Computed values

YScGaN₃ (P3m1, #156), biaxial ε_∥ = -2.25%, (0001) plane; DFT (PBEsol); incompressibility: 226 GPa